Relaxed structures from a DFT study of interstitial C in Ga7AlAs8 (F-43m)

They can include metastable forms and reference structures, such as a clean host or a free molecule. Learned potentials proposed many of the starting structures, and made any amorphous part.

A periodic cell (Al4As32CGa28, charge +1, net moment 1 μB), relaxed in HSE06 with forces of up to 0.32 eV/Å left:
65
Lattice="0 11.3396 0 -11.3396 0 0 0 0 11.3396" pbc="T T T"
Ga -11.333 0.006 0.028
Ga -2.828 2.836 0.025
Ga -8.424 2.864 0.013
Al -5.731 11.303 0.006
As -7.068 1.421 1.417
As -1.407 1.426 1.423
As -9.88 4.293 1.367
As -4.256 4.27 1.402
As -7.078 7.091 1.387
As -1.403 7.089 1.392
As -9.905 9.906 1.399
As -4.275 9.895 1.372
Ga -11.286 2.873 2.774
Ga -5.678 2.85 2.809
Ga -8.484 5.689 2.821
Ga -2.848 5.702 2.805
Ga -11.323 8.483 2.807
Ga -5.669 8.491 2.822
Ga -8.479 11.327 2.8
Ga -2.852 11.304 2.77
As -4.295 1.374 4.161
As -9.858 1.454 4.165
As -7.068 4.273 4.237
As -1.377 4.299 4.169
As -9.908 7.093 4.244
As -7.082 9.916 4.233
As -1.43 9.89 4.169
As -4.257 7.085 4.252
Al -0.081 0.115 5.437
Ga -2.774 2.754 5.43
Ga -5.684 0.009 5.642
Ga -8.473 2.837 5.633
Ga 0 5.685 5.647
Ga -2.811 8.501 5.634
Al -5.629 5.637 5.672
Ga -8.54 8.559 5.662
C -1.4 1.424 6.075
As -4.148 4.159 7.011
As -9.892 4.271 7.047
As -7.082 7.101 7.039
As -4.272 9.903 7.043
As -10.019 10.046 7.009
As -7.077 1.428 7.064
As -1.407 7.095 7.061
As -1.414 1.412 7.87
Ga -8.51 0.004 8.45
Ga -2.819 5.65 8.442
Ga -11.327 8.54 8.441
Ga -5.647 2.85 8.454
Ga -8.484 5.702 8.475
Ga -5.678 8.483 8.482
Ga -11.089 3.017 8.744
Ga -3.08 11.159 8.729
As -7.062 4.267 9.875
As -9.927 7.114 9.872
As -4.239 7.059 9.872
As -7.104 9.917 9.87
As -9.824 1.389 10.003
As -4.342 1.45 10.003
As -1.433 4.298 9.961
As -1.389 9.884 9.959
Al -11.314 5.713 11.324
Ga -5.665 5.677 11.309
Ga -8.498 8.499 11.303
Ga -2.856 8.458 11.328

A periodic cell (Al4As32CGa28, net moment 2 μB), relaxed in HSE06 with forces of up to 0.16 eV/Å left:
65
Lattice="0 11.3396 0 -11.3396 0 0 0 0 11.3396" pbc="T T T"
Ga -11.336 0 0.012
Ga -2.83 2.837 0.01
Ga -8.425 2.857 0.02
Ga -2.853 8.431 0.015
As -7.067 1.415 1.411
As -1.408 1.426 1.416
As -9.883 4.289 1.372
As -4.256 4.269 1.404
As -7.078 7.097 1.389
As -1.405 7.067 1.408
As -9.903 9.915 1.404
As -4.283 9.893 1.362
Ga -11.297 2.876 2.785
Ga -5.691 2.851 2.803
Ga -8.489 5.692 2.822
Ga -2.843 5.697 2.816
Ga -11.324 8.473 2.795
Ga -5.674 8.502 2.829
Ga -8.475 11.334 2.812
Ga -2.867 11.312 2.766
As -4.299 1.402 4.149
As -1.439 9.871 4.138
As -9.873 1.445 4.175
As -7.08 4.272 4.24
As -1.389 4.306 4.175
As -9.905 7.095 4.248
As -4.265 7.084 4.253
As -7.084 9.919 4.254
Al -0.146 0.121 5.422
Ga -2.763 2.753 5.45
Ga -5.662 0.02 5.643
Ga -8.49 2.834 5.642
Ga -0.005 5.687 5.647
Ga -2.819 8.509 5.632
Al -5.636 5.635 5.675
Ga -8.548 8.559 5.682
C -1.481 1.397 6.028
As -4.152 4.166 7.005
As -7.073 7.105 7.047
As -10.042 10.053 6.994
As -7.08 1.425 7.065
As -9.902 4.274 7.059
As -1.412 7.104 7.065
As -4.233 9.937 7.06
As -1.167 1.229 7.833
Ga -8.545 0.022 8.449
Ga -2.829 5.656 8.445
Ga -5.638 2.847 8.453
Ga -8.48 5.701 8.476
Ga -5.666 8.515 8.471
Ga -11.334 8.552 8.458
Ga -11.149 3.02 8.733
Ga -2.964 11.197 8.721
As -7.059 4.263 9.878
As -9.92 7.116 9.875
As -4.252 7.07 9.872
As -7.114 9.932 9.86
As -9.835 1.424 10.007
As -4.314 1.438 9.973
As -1.435 4.323 9.971
As -1.415 9.835 10.006
Al -11.314 5.717 11.329
Ga -5.663 5.677 11.309
Ga -8.496 8.511 11.304
Al -5.72 11.316 11.323

A periodic cell (Al4As32CGa28, charge -1, net moment 1 μB), relaxed in HSE06 with forces of up to 0.13 eV/Å left:
65
Lattice="0 11.3396 0 -11.3396 0 0 0 0 11.3396" pbc="T T T"
Ga -8.553 2.818 0.015
Ga -2.829 8.551 0.013
As -7.095 1.38 1.363
As -1.384 1.396 1.403
As -9.932 4.254 1.407
As -4.228 4.251 1.404
As -7.086 7.093 1.402
As -1.384 7.107 1.369
As -9.901 9.914 1.385
As -4.254 9.929 1.402
Ga -11.301 2.82 2.817
Ga -5.674 2.799 2.773
Ga -8.531 5.674 2.797
Ga -2.793 5.694 2.8
Ga -11.318 8.501 2.812
Ga -5.669 8.52 2.819
Ga -8.485 11.319 2.821
Ga -2.815 11.299 2.795
As -4.242 1.359 4.144
As -7.127 4.227 4.137
As -9.904 1.391 4.244
As -1.362 4.252 4.178
As -9.917 7.098 4.239
As -4.228 7.118 4.193
As -1.396 9.908 4.236
As -7.088 9.912 4.259
Ga -2.898 2.876 5.501
Al -5.526 5.483 5.456
Ga -5.64 0.006 5.634
Ga -8.477 2.839 5.633
Ga -11.323 5.654 5.639
Al -0.032 0.029 5.66
Ga -8.503 8.49 5.696
Ga -2.818 8.482 5.653
C -4.251 4.136 5.997
As -6.996 7 6.924
As -1.479 1.487 7.018
As -7.026 1.458 7.074
As -9.884 4.259 7.061
As -1.399 7.058 7.088
As -4.242 9.904 7.054
As -9.925 9.965 7.06
As -4.622 4.736 7.765
Ga -11.313 2.818 8.44
Ga -8.419 5.682 8.443
Ga -5.648 8.414 8.423
Ga -8.458 0.01 8.462
Ga -11.309 8.507 8.471
Ga -2.809 11.335 8.452
Ga -5.697 2.788 8.679
Ga -2.679 5.716 8.707
As -7.055 9.877 9.843
As -9.91 1.404 9.879
As -9.879 7.077 9.867
As -1.401 9.92 9.888
As -4.209 1.346 9.95
As -7.16 4.237 9.996
As -1.296 4.198 9.977
As -4.224 7.14 9.977
Ga -2.811 2.819 11.338
Al -11.279 5.687 11.327
Ga -5.662 5.666 11.335
Ga -8.483 8.502 11.294
Ga -11.319 11.33 11.302
Al -5.678 11.288 11.304

A periodic cell (Al4As32CGa28, charge -2), relaxed in HSE06 with forces of up to 0.13 eV/Å left:
65
Lattice="0 11.3396 0 -11.3396 0 0 0 0 11.3396" pbc="T T T"
Ga -8.519 2.863 0.049
Ga -2.865 8.459 0.014
Ga -0.003 11.321 0.003
Ga -5.719 5.589 0.122
Al -0.001 5.655 0.072
Ga -8.487 8.478 0.087
As -7.128 1.27 1.315
As -4.099 4.121 1.255
As -1.415 1.388 1.411
As -9.951 9.918 1.438
As -4.286 9.871 1.432
As -9.891 4.279 1.533
As -1.488 7.033 1.465
As -7.188 6.971 1.56
Ga -5.445 2.461 2.559
Ga -0.016 2.819 2.845
Ga -0.076 8.514 2.828
Ga -2.796 11.241 2.824
Ga -2.984 5.615 2.888
Ga -5.701 8.436 2.867
Ga -8.54 11.333 2.871
Ga -8.596 5.602 3.241
As -6.081 4.499 3.39
As -4.189 1.269 4.236
As -9.861 1.505 4.285
As -1.461 4.25 4.26
As -10.067 7.194 4.331
As -7.121 9.902 4.273
As -1.384 9.932 4.289
As -4.362 7.049 4.375
C -7.571 4.692 4.68
Ga -2.932 2.86 5.642
Ga -8.441 3.172 5.56
Al -6.034 5.551 5.615
Ga -5.72 0.002 5.684
Al -11.323 0.072 5.668
Ga -0.092 5.704 5.725
Ga -8.569 8.541 5.732
Ga -2.905 8.538 5.655
As -7.128 1.524 7.004
As -4.386 4.282 7.031
As -1.464 1.447 7.068
As -9.978 4.296 7.114
As -7.136 7.131 7.14
As -1.508 7.122 7.126
As -4.299 9.93 7.114
As -9.97 9.975 7.131
Ga -8.505 0.075 8.481
Ga -5.686 2.826 8.504
Ga -0.002 2.84 8.475
Ga -8.562 5.708 8.545
Ga -2.94 5.661 8.499
Ga -5.707 8.496 8.542
Ga -0.033 8.503 8.534
Ga -2.857 11.337 8.492
As -9.939 1.442 9.943
As -4.264 1.395 9.917
As -7.118 4.252 9.937
As -1.37 4.294 9.861
As -7.14 9.913 9.899
As -1.459 9.915 9.941
As -4.329 7.047 9.983
As -9.96 7.109 9.992
Ga -2.704 2.788 11.206
Al -5.671 11.249 11.289

A periodic cell (Al4As32CGa28, charge +4), relaxed in HSE06:
65
Lattice="0 11.3396 0 -11.3396 0 0 0 0 11.3396" pbc="T T T"
Ga -8.536 2.827 0.019
Ga -2.836 8.469 0.02
Al -5.668 11.337 0.022
As -7.135 1.39 1.389
As -9.935 4.257 1.397
As -7.112 7.08 1.449
As -1.409 7.069 1.398
As -9.923 9.89 1.447
As -4.274 9.87 1.389
As -1.699 1.612 1.615
As -4.065 3.975 1.612
C -3.189 2.486 2.413
Ga -8.538 0.021 2.83
Ga -8.553 5.662 2.839
Ga -5.644 8.467 2.83
Ga -0.005 8.454 2.838
Ga -5.958 2.88 2.863
Ga -11.274 2.953 2.94
Ga -2.715 5.73 2.941
Ga -2.788 11.055 2.862
As -4.028 1.643 3.911
As -9.965 1.385 4.248
As -7.118 9.886 4.186
As -7.187 4.303 4.322
As -4.28 7.042 4.251
As -9.899 7.107 4.254
As -1.365 9.823 4.319
As -1.311 4.355 4.354
Ga -8.573 2.816 5.654
Ga -2.734 2.933 5.693
Al -5.692 5.669 5.69
Ga -2.848 8.435 5.654
Ga -8.508 8.497 5.687
Al -11.336 11.314 5.69
Ga -11.247 5.758 5.763
Ga -5.939 11.065 5.894
As -7.119 1.448 7.078
As -1.425 1.403 7.053
As -9.894 4.25 7.112
As -4.262 4.242 7.053
As -7.082 7.095 7.096
As -1.415 7.112 7.111
As -9.91 9.923 7.096
As -4.219 9.885 7.078
Ga -0.014 2.831 8.443
Ga -2.834 5.654 8.444
Ga -2.839 0.02 8.461
Ga -5.645 2.826 8.461
Ga -8.497 5.688 8.509
Ga -11.317 8.507 8.509
Ga -5.691 8.509 8.511
Ga -8.495 11.314 8.51
As -1.351 4.316 9.839
As -4.302 1.363 9.865
As -9.921 1.455 9.88
As -7.105 4.183 9.897
As -9.919 7.085 9.925
As -4.211 7.084 9.882
As -7.071 9.934 9.942
As -1.482 9.9 9.897
Ga -2.815 2.851 11.027
Ga -5.914 5.892 11.079
Ga -11.108 11.086 11.074
Al -11.324 5.681 11.335
Ga -8.5 8.501 11.316

A periodic cell (Al4As32CGa28, charge +3, net moment 1 μB), relaxed in HSE06 with forces of up to 0.18 eV/Å left:
65
Lattice="0 11.3396 0 -11.3396 0 0 0 0 11.3396" pbc="T T T"
Ga -8.533 2.836 0.029
Al -11.328 5.678 0.019
Ga -2.829 8.473 0.029
Al -5.671 11.335 0.022
As -7.134 1.388 1.394
As -9.932 4.254 1.418
As -7.104 7.072 1.443
As -1.413 7.074 1.419
As -9.934 9.901 1.443
As -4.278 9.872 1.394
As -1.663 1.581 1.595
As -4.086 4.003 1.595
C -3.173 2.493 2.413
Ga -8.544 0.023 2.834
Ga -8.544 5.66 2.845
Ga -5.643 8.462 2.834
Ga -0.006 8.461 2.845
Ga -11.31 2.885 2.892
Ga -5.926 2.868 2.857
Ga -2.782 5.695 2.892
Ga -2.798 11.079 2.857
As -4.03 1.636 3.955
As -7.123 9.883 4.183
As -9.947 1.4 4.261
As -7.16 4.303 4.319
As -1.349 4.317 4.306
As -9.905 7.1 4.259
As -4.267 7.059 4.261
As -1.363 9.845 4.319
Ga -8.557 2.829 5.659
Ga -2.768 2.898 5.68
Ga -11.292 5.714 5.712
Al -5.675 5.676 5.694
Ga -2.837 8.448 5.659
Ga -8.509 8.497 5.689
Al -11.33 11.33 5.694
Ga -5.89 11.116 5.825
As -1.413 1.418 7.067
As -7.101 1.45 7.07
As -9.906 4.259 7.101
As -4.247 4.253 7.068
As -7.083 7.095 7.097
As -1.407 7.1 7.101
As -9.911 9.922 7.097
As -4.216 9.905 7.07
Ga -2.833 0.028 8.462
Ga -5.638 2.833 8.463
Ga -0.008 2.841 8.459
Ga -8.509 5.689 8.504
Ga -2.825 5.658 8.46
Ga -11.317 8.497 8.504
Ga -5.687 8.516 8.502
Ga -8.49 11.319 8.503
As -4.301 1.365 9.873
As -9.916 1.456 9.89
As -7.112 4.187 9.89
As -1.358 4.308 9.865
As -9.925 7.081 9.935
As -4.209 7.09 9.89
As -7.074 9.931 9.938
As -1.479 9.894 9.89
Ga -2.827 2.839 11.064
Ga -5.884 5.853 11.099
Ga -11.153 11.122 11.099
Ga -8.504 8.501 11.319

A periodic cell (Al4As32CGa28), relaxed in HSE06 with forces of up to 0.32 eV/Å left:
65
Lattice="0 11.3396 0 -11.3396 0 0 0 0 11.3396" pbc="T T T"
Al -11.304 5.768 0.048
Ga -8.355 2.894 0.1
As -4.281 9.922 1.326
As -7.023 1.398 1.449
As -1.407 1.435 1.383
As -4.26 4.245 1.384
As -9.899 4.278 1.405
As -7.088 7.095 1.372
As -1.433 7.12 1.409
As -9.931 9.931 1.364
Ga -2.875 11.332 2.736
Ga -8.55 0.002 2.823
Ga -5.662 2.849 2.844
Ga -11.323 2.852 2.818
Ga -2.834 5.635 2.819
Ga -8.49 5.683 2.824
Ga -11.313 8.483 2.785
Ga -5.676 8.512 2.781
As -1.474 9.851 4.093
As -4.249 1.41 4.188
As -4.293 7.046 4.198
As -9.924 7.065 4.236
As -7.122 9.9 4.205
As -10.028 1.361 4.269
As -7.12 4.233 4.254
As -1.448 4.18 4.27
Ga -5.707 0.011 5.565
Ga -8.563 2.788 5.645
Al -5.647 5.609 5.649
Ga -0.026 5.643 5.639
Ga -2.841 8.459 5.559
Al -0.328 11.334 5.592
Ga -2.762 2.596 5.721
Ga -8.529 8.496 5.655
C -1.726 1.097 6.542
As -4.297 9.882 6.947
As -7.081 1.43 7.038
As -4.172 4.189 7.031
As -7.051 7.086 7.037
As -1.404 7.117 7.034
As -9.979 9.998 6.953
As -9.922 4.267 7.094
As -0.527 1.138 7.983
Ga -2.889 0.055 8.216
Ga -8.546 0.04 8.428
Ga -2.844 5.715 8.427
Ga -11.309 8.567 8.428
Ga -5.666 2.873 8.456
Ga -8.483 5.713 8.483
Ga -5.675 8.525 8.476
Ga -11.172 3.202 8.93
As -4.214 1.428 9.803
As -7.11 9.957 9.847
As -1.413 10.015 9.807
As -7.058 4.29 9.895
As -9.93 7.129 9.88
As -4.238 7.119 9.873
As -9.738 1.501 10.043
As -1.502 4.458 10.057
Al -5.663 0.018 11.249
Ga -11.314 0.055 11.288
Ga -2.841 2.824 11.306
Ga -5.64 5.701 11.304
Ga -8.491 8.53 11.291
Ga -2.81 8.556 11.268

A periodic cell (Al4As32CGa28, charge +2), relaxed in DD-RSH-CAM with forces of up to 0.13 eV/Å left:
65
Lattice="0 11.3396 0 -11.3396 0 0 0 0 11.3396" pbc="T T T"
Ga -8.641 2.698 0.022
Ga -5.68 5.66 0.007
Al -0.008 5.67 0
Al -5.668 11.331 0.001
Ga -11.33 0.014 0.909
As -7.102 1.384 1.402
As -9.955 4.237 1.402
As -4.243 4.248 1.401
As -7.091 7.098 1.401
As -1.395 7.117 1.394
As -4.219 9.943 1.393
As -1.562 1.576 1.698
As -9.767 9.78 1.695
Ga -5.7 2.852 2.796
Ga -8.486 5.638 2.795
Ga -2.848 5.71 2.801
Ga -5.628 8.49 2.8
Ga -8.397 0.022 2.965
Ga -11.315 2.942 2.966
Ga -0.026 8.401 2.953
Ga -2.938 11.312 2.954
As -7.076 4.263 4.246
As -9.909 1.428 4.283
As -4.342 1.443 4.282
As -1.445 4.343 4.285
As -9.895 6.996 4.281
As -4.263 7.075 4.257
As -6.995 9.893 4.285
As -1.441 9.898 4.278
Ga -2.904 2.903 5.615
Ga -8.435 8.434 5.615
Al -0.007 11.332 5.624
Ga -8.485 2.853 5.667
Al -5.672 5.665 5.675
Ga -0.006 5.669 5.725
Ga -2.858 8.481 5.682
Ga -5.669 11.332 5.725
As -1.445 1.456 6.952
As -9.882 9.894 6.952
As -7.072 1.455 7.104
As -9.883 4.265 7.105
As -4.271 4.274 7.114
As -7.064 7.066 7.113
As -1.446 7.071 7.112
As -4.267 9.893 7.113
Ga -2.895 0.118 8.352
Ga -0.104 2.897 8.357
Ga -11.22 8.442 8.351
Ga -8.441 11.235 8.357
Ga -5.67 2.854 8.545
Ga -8.484 5.668 8.545
Ga -2.857 5.672 8.546
Ga -5.667 8.481 8.545
As -1.255 10.081 9.649
As -10.094 1.243 9.72
As -4.248 1.393 9.934
As -1.399 4.244 9.928
As -9.945 7.091 9.934
As -7.093 9.941 9.928
As -7.159 4.179 9.976
As -4.199 7.14 9.977
C -0.018 11.32 10.341
Ga -2.833 2.833 11.318
Ga -8.507 8.508 11.317
Ga -2.697 8.64 11.31

A periodic cell (Al4As32CGa28, charge +1, net moment 1 μB), relaxed in DD-RSH-CAM with forces of up to 0.21 eV/Å left:
65
Lattice="0 11.3396 0 -11.3396 0 0 0 0 11.3396" pbc="T T T"
Ga -11.334 0.006 0.028
Ga -2.828 2.836 0.025
Ga -8.423 2.864 0.01
Al -5.734 11.302 0.007
As -7.067 1.42 1.418
As -1.407 1.426 1.423
As -9.881 4.297 1.362
As -4.256 4.271 1.401
As -7.077 7.092 1.386
As -1.4 7.087 1.392
As -9.905 9.905 1.398
As -4.277 9.896 1.368
Ga -11.286 2.875 2.772
Ga -5.675 2.851 2.812
Ga -8.484 5.691 2.822
Ga -2.85 5.702 2.806
Ga -11.321 8.483 2.809
Ga -5.669 8.491 2.823
Ga -8.48 11.324 2.801
Ga -2.853 11.304 2.769
As -4.294 1.372 4.164
As -9.86 1.454 4.169
As -7.065 4.277 4.239
As -1.375 4.302 4.17
As -9.906 7.092 4.247
As -7.083 9.915 4.235
As -1.43 9.891 4.171
As -4.261 7.083 4.257
Al -0.082 0.113 5.436
Ga -2.771 2.755 5.432
Ga -5.685 0.009 5.644
Ga -8.471 2.837 5.635
Ga -0.001 5.687 5.649
Ga -2.811 8.5 5.635
Al -5.629 5.635 5.675
Ga -8.543 8.561 5.665
C -1.398 1.422 6.074
As -4.147 4.16 7.006
As -9.894 4.269 7.043
As -7.08 7.099 7.035
As -4.27 9.903 7.04
As -10.026 10.054 7.005
As -7.077 1.427 7.066
As -1.408 7.096 7.063
As -1.411 1.406 7.867
Ga -8.511 0.004 8.45
Ga -2.82 5.649 8.441
Ga -11.326 8.541 8.44
Ga -5.646 2.852 8.453
Ga -8.485 5.701 8.472
Ga -5.676 8.482 8.48
Ga -11.091 3.018 8.743
Ga -3.08 11.158 8.73
As -7.062 4.268 9.871
As -9.93 7.111 9.873
As -4.239 7.059 9.871
As -7.101 9.919 9.87
As -9.824 1.386 10.003
As -4.347 1.449 10.007
As -1.433 4.302 9.963
As -1.387 9.883 9.959
Al -11.315 5.714 11.324
Ga -5.665 5.677 11.308
Ga -8.498 8.498 11.303
Ga -2.855 8.456 11.328

A periodic cell (Al4As32CGa28, net moment 2 μB), relaxed in DD-RSH-CAM with forces of up to 0.13 eV/Å left:
65
Lattice="0 11.3396 0 -11.3396 0 0 0 0 11.3396" pbc="T T T"
Ga -11.336 0 0.011
Ga -2.83 2.836 0.01
Ga -8.422 2.857 0.02
Ga -2.854 8.427 0.016
As -7.064 1.413 1.412
As -1.408 1.426 1.416
As -9.884 4.293 1.368
As -4.256 4.27 1.402
As -7.077 7.098 1.388
As -1.401 7.064 1.409
As -9.902 9.915 1.402
As -4.286 9.895 1.359
Ga -11.297 2.877 2.783
Ga -5.689 2.852 2.804
Ga -8.489 5.694 2.823
Ga -2.845 5.695 2.819
Ga -11.32 8.473 2.796
Ga -5.675 8.503 2.829
Ga -8.475 11.331 2.814
Ga -2.869 11.312 2.765
As -1.44 9.872 4.138
As -9.874 1.445 4.178
As -4.299 1.4 4.152
As -7.078 4.275 4.243
As -1.385 4.306 4.178
As -9.903 7.096 4.251
As -4.27 7.082 4.258
As -7.084 9.917 4.257
Al -0.144 0.119 5.418
Ga -2.761 2.752 5.453
Ga -5.663 0.02 5.645
Ga -8.488 2.834 5.644
Ga -0.004 5.689 5.65
Ga -2.819 8.509 5.634
Al -5.636 5.633 5.678
Ga -8.551 8.561 5.687
C -1.479 1.393 6.024
As -4.152 4.166 7.001
As -7.07 7.105 7.042
As -10.05 10.062 6.99
As -7.081 1.424 7.067
As -9.902 4.273 7.057
As -1.412 7.105 7.067
As -4.231 9.939 7.059
As -1.158 1.221 7.825
Ga -8.549 0.022 8.448
Ga -2.831 5.656 8.444
Ga -5.638 2.849 8.451
Ga -8.48 5.701 8.474
Ga -5.665 8.516 8.469
Ga -11.334 8.554 8.457
Ga -11.15 3.02 8.732
Ga -2.963 11.199 8.721
As -7.059 4.263 9.876
As -9.923 7.114 9.876
As -4.252 7.07 9.869
As -7.112 9.935 9.858
As -9.834 1.424 10.008
As -4.32 1.436 9.976
As -1.436 4.327 9.972
As -1.415 9.833 10.007
Al -11.315 5.717 11.328
Ga -5.664 5.678 11.308
Ga -8.495 8.511 11.303
Al -5.723 11.315 11.323

A periodic cell (Al4As32CGa28, charge -1, net moment 1 μB), relaxed in DD-RSH-CAM with forces of up to 0.11 eV/Å left:
65
Lattice="0 11.3396 0 -11.3396 0 0 0 0 11.3396" pbc="T T T"
Ga -8.558 2.817 0.017
Ga -2.829 8.553 0.013
As -7.093 1.377 1.359
As -1.384 1.396 1.402
As -9.935 4.258 1.408
As -4.228 4.252 1.403
As -7.086 7.094 1.401
As -1.381 7.106 1.365
As -9.901 9.914 1.384
As -4.257 9.932 1.402
Ga -11.302 2.818 2.819
Ga -5.673 2.798 2.772
Ga -8.532 5.677 2.799
Ga -2.791 5.693 2.8
Ga -11.317 8.501 2.811
Ga -5.673 8.52 2.82
Ga -8.485 11.318 2.822
Ga -2.813 11.299 2.796
As -4.243 1.359 4.146
As -7.126 4.228 4.137
As -9.906 1.387 4.249
As -1.362 4.254 4.182
As -9.917 7.101 4.241
As -4.229 7.117 4.194
As -1.393 9.909 4.239
As -7.091 9.911 4.262
Ga -2.9 2.877 5.505
Al -5.528 5.485 5.453
Ga -5.64 0.005 5.635
Ga -8.476 2.839 5.635
Ga -11.321 5.655 5.641
Al -0.036 0.03 5.662
Ga -8.506 8.489 5.7
Ga -2.819 8.483 5.656
C -4.256 4.139 5.996
As -6.991 6.994 6.915
As -1.478 1.488 7.016
As -7.022 1.46 7.073
As -9.882 4.26 7.062
As -1.399 7.058 7.087
As -4.244 9.903 7.056
As -9.928 9.971 7.057
As -4.625 4.741 7.761
Ga -11.31 2.817 8.438
Ga -8.416 5.683 8.442
Ga -5.648 8.409 8.421
Ga -8.456 0.011 8.46
Ga -11.308 8.506 8.469
Ga -2.808 11.334 8.45
Ga -5.696 2.788 8.68
Ga -2.675 5.716 8.709
As -7.051 9.877 9.841
As -9.909 1.402 9.877
As -9.88 7.073 9.867
As -1.4 9.919 9.886
As -4.21 1.339 9.952
As -7.162 4.236 9.998
As -1.29 4.196 9.98
As -4.225 7.14 9.977
Ga -2.813 2.819 11.338
Al -11.279 5.687 11.327
Ga -5.662 5.666 11.332
Ga -8.483 8.503 11.292
Ga -11.319 11.329 11.301
Al -5.68 11.285 11.303

A periodic cell (Al4As32CGa28, charge -2), relaxed in DD-RSH-CAM with forces of up to 0.11 eV/Å left:
65
Lattice="0 11.3396 0 -11.3396 0 0 0 0 11.3396" pbc="T T T"
Ga -8.519 2.868 0.049
Ga -2.864 8.455 0.013
Ga -0.001 11.321 0.002
Ga -5.723 5.586 0.129
Al -0.003 5.655 0.075
Ga -8.485 8.479 0.088
As -7.132 1.264 1.307
As -4.097 4.117 1.252
As -1.415 1.386 1.412
As -9.95 9.918 1.437
As -4.288 9.87 1.429
As -9.891 4.287 1.533
As -1.492 7.024 1.467
As -7.193 6.968 1.562
Ga -5.443 2.453 2.552
Ga -0.015 2.819 2.844
Ga -0.077 8.513 2.823
Ga -2.796 11.239 2.824
Ga -2.992 5.611 2.892
Ga -5.702 8.433 2.866
Ga -8.542 11.332 2.874
Ga -8.593 5.605 3.242
As -6.077 4.5 3.391
As -4.19 1.267 4.24
As -9.861 1.507 4.292
As -1.459 4.251 4.259
As -10.069 7.195 4.331
As -7.121 9.899 4.271
As -1.379 9.934 4.292
As -4.365 7.047 4.381
C -7.564 4.7 4.682
Ga -2.934 2.864 5.639
Ga -8.432 3.172 5.556
Al -6.032 5.556 5.62
Ga -5.723 0.001 5.684
Al -11.322 0.074 5.669
Ga -0.093 5.704 5.725
Ga -8.57 8.542 5.731
Ga -2.905 8.542 5.657
As -7.13 1.527 7
As -4.389 4.288 7.027
As -1.464 1.449 7.062
As -9.973 4.294 7.108
As -7.136 7.131 7.14
As -1.511 7.123 7.127
As -4.301 9.932 7.116
As -9.972 9.98 7.13
Ga -8.504 0.079 8.48
Ga -11.337 2.838 8.472
Ga -5.686 2.827 8.504
Ga -8.564 5.707 8.546
Ga -2.944 5.662 8.502
Ga -5.704 8.494 8.544
Ga -0.033 8.502 8.533
Ga -2.856 11.338 8.492
As -9.937 1.444 9.945
As -4.268 1.392 9.921
As -7.117 4.254 9.935
As -1.363 4.301 9.857
As -7.14 9.914 9.898
As -1.46 9.914 9.942
As -4.334 7.043 9.989
As -9.964 7.107 9.997
Ga -2.697 2.787 11.2
Al -5.672 11.246 11.287

A periodic cell (Al4As32CGa28, charge +4), relaxed in DD-RSH-CAM with forces of up to 0.19 eV/Å left:
65
Lattice="0 11.3396 0 -11.3396 0 0 0 0 11.3396" pbc="T T T"
Ga -8.535 2.825 0.016
Ga -2.838 8.471 0.018
Al -5.671 11.334 0.022
As -7.13 1.387 1.385
As -9.935 4.256 1.391
As -1.41 7.067 1.392
As -4.277 9.877 1.385
As -7.104 7.069 1.452
As -9.931 9.894 1.451
As -1.694 1.602 1.607
As -4.082 3.984 1.601
C -3.201 2.479 2.395
Ga -8.537 0.02 2.828
Ga -8.553 5.66 2.84
Ga -5.644 8.47 2.828
Ga -0.009 8.453 2.839
Ga -11.276 2.945 2.929
Ga -5.965 2.886 2.864
Ga -2.723 5.726 2.93
Ga -2.782 11.049 2.863
As -4.041 1.632 3.909
As -9.97 1.378 4.248
As -4.288 7.036 4.249
As -7.113 9.893 4.182
As -7.18 4.314 4.334
As -1.316 4.348 4.348
As -9.9 7.108 4.254
As -1.354 9.829 4.33
Ga -8.577 2.819 5.65
Ga -2.846 8.43 5.649
Ga -2.745 2.923 5.683
Al -5.689 5.675 5.7
Ga -8.503 8.503 5.684
Al -11.331 11.316 5.699
Ga -11.25 5.754 5.76
Ga -5.906 11.096 5.86
As -1.429 1.4 7.049
As -7.116 1.452 7.063
As -4.267 4.237 7.051
As -9.894 4.25 7.117
As -7.081 7.101 7.101
As -1.414 7.114 7.114
As -9.905 9.925 7.1
As -4.211 9.887 7.068
Ga -0.022 2.833 8.443
Ga -2.832 5.649 8.441
Ga -2.842 0.02 8.462
Ga -5.647 2.821 8.461
Ga -8.49 5.688 8.517
Ga -11.317 8.515 8.516
Ga -5.684 8.511 8.513
Ga -8.492 11.323 8.511
As -1.347 4.322 9.848
As -4.309 1.356 9.872
As -9.931 1.459 9.883
As -7.096 4.177 9.904
As -9.918 7.086 9.929
As -4.204 7.074 9.884
As -7.073 9.932 9.941
As -1.488 9.909 9.904
Ga -2.818 2.847 11.027
Ga -5.877 5.856 11.11
Ga -11.136 11.116 11.103
Al -11.32 5.684 11.338
Ga -8.497 8.5 11.322
